| compound | case | functional | remark | result |
|---|---|---|---|---|
| O vacancy with 2 N in place of 2 O beside it near the interface of amorphous SiO₂ on amorphous InGaZnO₄ | z = 3.3 Å into amorphous InGaZnO₄, with z = 0 at interface 1 | HISS | one site in one model; a metastable level in HSE06; the glass itself may hold the carrier; includes a wider rearrangement of the stack; an unsure charge correction; the same calculation in HSE06 missed its lab check | trap energy ET − EV for the +5/+4 transition, with respect to the a-InGaZnO₄ valence band 2.86 eV; trap energy ET − EV for the +4/+3 transition, with respect to the a-InGaZnO₄ valence band 2.74 eV |
| C substituting for O near the a-Al₂O₃/a-InGaZnO₄ interface | z = 6.9 Å into amorphous InGaZnO₄, with z = 0 at interface 1 | TASK | one site in one model; the glass itself may hold the carrier; includes a wider rearrangement of the stack; an unsure charge correction; the same calculation in HSE06 missed its lab check | trap energy ET − EV for the +6/+4 transition, with respect to the a-InGaZnO₄ valence band 2.44 eV |